Computed values

vdW-DF-cx run on La4H8Br3Cl (Pm) (remark: doubtful: it includes the strain energy of another functional's geometry) finished: energy of mixing from LaH2Br and LaH2Cl in the R-3m structure = 0.675 meV/atom